DFT results

With BEEF-vdW on rev-vdW-DF2 geometries, we obtain for an ordered monolayer of the carboxylic acid C19H38O2 (R-COOH → RCOO* + ½ H2, R = octadecyl) on bare WC(0001), ending in W (remark: this kind of calculation missed its lab check; at one density or more, a carboxylate has bent over, and binds through its carbon too) a surface density that minimises the energy per adsorbed molecule (3.9, 4.55 and 5.47 compared) of 3.90 molecules/nm².
Calculations on Ti on Ga's site next to a vacancy of Ga in beta-Ga2O3 in C2/m (charge +1, spin 1/2, on the Ga site with 4 O at a mean 1.84 Å and the Ga site with 4 O at a mean 1.84 Å, about C2 symmetry, nucleus: O with 2 Ga at 1.98 to 1.99 Å, with the most spin, mean of 2 alike) with r2SCAN on HSE06 geometries (remark: the ground state is unsure; may be spin-contaminated; in a test radical the isotropic part was over 25% off the all-electron value) yield a ¹⁷O hyperfine coupling (A_xx + A_yy + A_zz)/3 of -101 MHz and an anisotropic part b of the ¹⁷O hyperfine interaction (A∥ = a_iso + 2b) of -133 MHz.
With r2SCAN molecular dynamics, we obtain for a recoiling O atom in Si2N2O (sinoite phase, lattice parameters c < b < a, knock-on atom bound to 2 Si, supercell of 200 atoms at 0 K, launched in the [-0.18 0.26 1] direction, 61° from head-on toward a bonded neighbour, N atom 2.5 Å ahead and 1.3 Å off the launch line) a maximum displacement of the primary knock-on atom after a recoil of 11.9 eV of 1.79 Å, a maximum displacement of the primary knock-on atom after a recoil of 14.3 eV of 2.00 Å, a maximum displacement of the primary knock-on atom after a recoil of 17.2 eV of 2.64 Å, a maximum displacement of the primary knock-on atom after a recoil of 18.8 eV of 3.39 Å and a maximum displacement of the primary knock-on atom after a recoil of 20.6 eV of 5.32 Å.
With optB88-vdW//rev-vdW-DF2, we obtain for SiCl4 adsorbed on Si-terminated NbSi2(10-12) precovered with 5.2 I per nm² (1.53 nm² cell) (remark: the same calculation in rev-vdW-DF2 missed its lab check on clean surfaces) a chemisorption or physisorption energy (negative if bound) of -0.61 eV and a ΔE_ads relative to the clean surface (positive = weaker adsorption) of -0.09 eV.
With RPBE, we obtain for an ordered alloy with C on 1 of 16 Ge sites in Ge in Fd-3m (neutral Ge15C supercell, space group F-43m) an average cell edge a reduced to the host unit cell of 5.683 Å.
With r2SCAN, we obtain for a Zn atom (bonded to 4 O; 3.45 Å from the defect) at an O vacancy (charge 0; the missing O was bonded to 1 In, 1 Ga and 1 Zn; nearest metals In at 2.3 Å, Zn at 2.3 Å, Ga at 2.6 Å, Ga at 2.6 Å and Zn at 3.2 Å) in amorphous In-Ga-Zn oxide (In:Ga:Zn = 1:4:1) (remark: such values missed their lab check; a learned potential made the glass; it may ionize in a larger cell; includes a lasting rearrangement of the glass) a ⁶⁷Zn quadrupole coupling C_Q (eQV_zz/h) of -5.2 MHz and an asymmetry η_Q of the quadrupole coupling tensor of 0.31.
With rev-vdW-DF2, we obtain for Al(CH3)3F adsorbed on Al/Ru-terminated RuAl(110) (remark: a bond is so stretched that an adsorbate may be little more than its pieces; some starts fell apart, so it may be short-lived) a d(Al_ads–Ru_surf), shortest of 2.69 Å, a shortest adsorbate-surface Al-Al bond length of 2.79 Å, a d(C_ads–Ru_surf), shortest of 2.23 Å, a d(H_ads–Ru_surf), shortest of 1.83 Å, a d(F_ads–Al_surf), shortest of 1.93 Å and a max. Al-C bond length (adsorbate) of 2.00 Å.
With transition-state theory on rev-vdW-DF2//r2SCAN+rVV10, we obtain for the reaction O-H* + Ge(OEt)4 → O-Ge(OEt)3* + EtOH (first ligand exchange) on (101) surface of α-cristobalite SiO2 with 4.9 Q³ silanols per nm² (lateral cell size 1.63 nm²) (remark: r2SCAN+rVV10 missed its lab check on barriers) a log10 of the first-order rate constant in s⁻¹ for barrier crossing from the adsorbed state at 100 °C of 2.5, a log10 of the first-order rate constant in s⁻¹ for barrier crossing from the adsorbed state at 200 °C of 4.5, a log10 of the first-order rate constant in s⁻¹ for barrier crossing from the adsorbed state at 300 °C of 5.8 and a log10 of the first-order rate constant in s⁻¹ for barrier crossing from the adsorbed state at 400 °C of 6.8.
With HSE06 ΔSCF on r2SCAN+rVV10 geometries, we obtain for a C atom (in C6H6N; bonded to N and 2 C) of reacted aniline (split into C6H6N (on Si) and H (on N)) on adsorbate-free β-Si3N4(10-10) (areal coverage of 0.76 per square nanometer) (remark: not checked against measurements; other products may be lower; less sure, as electrons probably drifted into a level that the hole pulls down) a C 1s core-level shift relative to C bonded to N and 2 C in gas-phase aniline of 1.14 eV.
Calculations on initially bare anatase TiO2(001), after adsorbing 0.8 HCl per nm² (1.28 nm² cell) with r2SCAN+rVV10 (remark: a rebuilt layer, which a real surface needn't reach; the starting surface has a lower form) yield a ⟨q_Bader⟩, added Cl, CN_Ti = 1 of -0.61 e and an average Cl–Ti bond length of added Cl bonded to 1 Ti of 2.290 Å.
With ωB97M-V//ωB97X-D3(BJ), we obtain for gaseous MgCl(NiPr2) (name: chloro(diisopropylamido)magnesium) a N 2p contribution to the hole orbital after ionisation without geometry relaxation of 77 %, a H 1s contribution to the hole orbital after ionisation without geometry relaxation of 10 %, a C 2p contribution to the hole orbital after ionisation without geometry relaxation of 8 % and an RMS radius of the orbital vacated by vertical ionization of 1.5 Å.
With HSE06, we obtain for a Sr atom occupying a La lattice site adjacent to a H interstitial defect in hexagonal La2O3 in P-3m1 (charge -1, spin 1/2, about Cs symmetry, nucleus: H with 6 O at 2.46 to 2.53 Å, 5 La at 2.70 to 2.79 Å and 1 Sr at 2.71 Å, part of the defect and with the most spin) (remark: this charge is never the stable one) a ¹H principal hyperfine coupling constant (smallest in magnitude) of 1155 MHz, a ¹H hyperfine parameter A_2 (principal values ordered by magnitude) of 1155 MHz and a ¹H principal hyperfine coupling constant (largest in magnitude) of 1162 MHz.
With r2SCAN+rVV10//rev-vdW-DF2, we obtain for CH3C(CH2)NH2* → CH3C(CH)NH2* + H* on Co/Si-terminated CoSi2(110) (remark: not checked against measurements) an energy of reaction with all species adsorbed separately of -0.08 eV.
Calculations on an O atom (bonded to 2 In and 2 Zn at 2.01 to 2.18 Å) in amorphous In-Ga-Zn oxide (In:Ga:Zn = 5:1:6) (defect-free, quenched sample 7) with r2SCAN (remark: such values missed their lab check; a learned potential made the glass) yield a nuclear quadrupole coupling constant C_Q of ¹⁷O of -2.48 MHz and an asymmetry η_Q of the quadrupole coupling tensor of 0.33.
Calculations on the ligand transfer F* + HCOOH → HCOO* + HF, which hands HCOO to a top Zr atom (originally bonded to 5 F and 3 O) on fluorinated monoclinic ZrO2(-111), with 18.0 F per nm² (1.33 nm² cell) with r2SCAN+rVV10 (remark: not checked against measurements; the product has a lower form; the starting site has a lower form; the surface is metastable, as it has a lower form) yield a reaction energy from the separated reactants to the separated products of 0.19 eV and a desorption energy of the gaseous reaction product of 0.61 eV.
With harmonic transition-state theory on RPBE//rev-vdW-DF2, we obtain for the reaction Al(C2H5)(Cp)* → Al(Cp)* + C2H5* on Al-terminated Ni2Al3(10-11) (remark: an adsorbate's ring lies on the surface, and has nearly left its metal; the barrier may be far too high, as the path may not begin at the reactant's lowest pose) a 200 °C forward rate constant, log10(k/s⁻¹) of 4.9, a 300 °C forward rate constant, log10(k/s⁻¹) of 6.3 and a 400 °C forward rate constant, log10(k/s⁻¹) of 7.2.